Calculated properties

As measured, GaP0.25As0.75 (alloy, F-43m) has an electron mass of 0.15 m_e (5.7e+18 carriers per cm³, 300 K, n-type, reflectivity and Faraday rotation). We ran PW91 on monoclinic ordered GaP$_{0.25}$As$_{0.75}$ (Cm, #8) and found that its CBM effective mass is 0.03 mₑ.

When trigonal Mg$_5$ZnO$_6$ (P31m, #157) (under +1.5% shear between [11$\bar{2}$0] and [0001]) is calculated with PBEsol, the direction-averaged hole mass m$_h$ (harmonic mean) is 1.015 mₑ.